DFT results

Q: What does r2SCAN (on a learned potential's structures, which DFT didn't relax again where its forces were small, with any size correction from that potential's own relaxations) give for ZnBa$_{2}$O$_{3}$ in C2/c?
A: The migration energy E$_{m}$ of Cu_i along the easiest route is 0.934 eV.

Q: What does r2SCAN give for the Sn$_{4}$Rh$_{4}$Ba$_{3}$(100) surface in I$\bar{4}$3m?
A: The surface energy is 0.97 J m⁻².

Q: What does r2SCAN+U give for Li2Cr3TiO8 in R-3m?
A: The shear modulus μ is 78 GPa and the Young's modulus (Y) is 199 GPa.

Task: estimate the RPBE result for the Rh$_{5}$Sr$_{2}$B$_{4}$(010) surface in Fmmm.
Answer: E$_{ads}$(H) from RPBE -0.88 eV, E$_{ads}$(S) from RPBE -2.51 eV and RPBE adsorption energy difference E$_{ads}$(H) − E$_{ads}$(S) 1.63 eV

Task: estimate the r2SCAN result for Ni5GeSi in P4/mmm.
Answer: ρ 8.15 g cm⁻³, E$_{hull}$ (compound itself excluded from the hull) 45 meV atom⁻¹, E$_{coh}$ 4.85 eV/atom and DOS at E$_{F}$ 0.19 per eV per atom

Q: What does the study of doping limits (r2SCAN, against HSE06's band edges) give for lanthanum orthovanadate in P2$_{1}$/c?
A: The Fermi-level limit for hole doping, measured upward from the top of the valence band is 1.79 eV and the n-type Fermi-level pinning position below the conduction band edge is 0.28 eV.

Q: What does r2SCAN give for Hf$_{4}$SiC$_{2}$ in Cmcm?
A: The formation enthalpy is -0.90 eV/atom.

Task: estimate the r2SCAN+rVV10 result for Tl$_{2}$KBSe$_{3}$ in P2$_{1}$/m.
Answer: shallow-donor binding energy in the hydrogenic effective-mass approximation 28.3 meV, effective donor Bohr radius a$_{D}$ 13.5 Å and static dielectric constant for point-charge screening 19.3